Q: What does r2SCAN give for Ti3NbN4 (Cmmm)?
A: The E_form is -1.75 eV per atom.